- AcOs2P2 [I4/mmm]: DFT-PBE enthalpy of formation -0.74 eV/atom